trigonal InB2P2Sb (P3m1, No. 156) | r2SCAN+D4 | electronic DOS in a window of about ±0.2 eV centered on the Fermi energy: 0.095 states/eV per atom
hexagonal NiRu3Mo2 (P-6m2, No. 187) | LDA | electronic DOS in a window of about ±0.2 eV centered on the Fermi energy: 1.142 states/eV per atom | highest spin moment of any atom: 0.000 μ_B
tetragonal Al5N4Sb (I-4m2, No. 119) | GGA-PBEsol | electronic DOS in a window of about ±0.2 eV centered on the Fermi energy: 0.244 states/eV per atom
orthorhombic In4N3As (Pmm2, No. 25) | LDA | electronic DOS in a window of about ±0.2 eV centered on the Fermi energy: 0.103 states/eV per atom
tetragonal Al2CuTi3 (P4/mmm, No. 123) | HSE12 | electronic DOS in a window of about ±0.2 eV centered on the Fermi energy: 0.497 states/eV per atom
cubic GaCu3 (Fm-3m, No. 225) | HSE | electronic DOS in a window of about ±0.2 eV centered on the Fermi energy: 0.220 states/eV per atom | average electron speed at the Fermi level: 14.42 10⁵ m/s
monoclinic HfLuGe4 (Pm, No. 6) | r2SCAN+SOC | electronic DOS in a window of about ±0.2 eV centered on the Fermi energy: 0.262 states/eV per atom
tetragonal Ni2NbMg (P4/mmm, No. 123) | r2SCAN-L (remark: doubtful) | electronic DOS in a window of about ±0.2 eV centered on the Fermi energy: 0.631 states/eV per atom | average electron speed at the Fermi level: 3.677 10⁵ m/s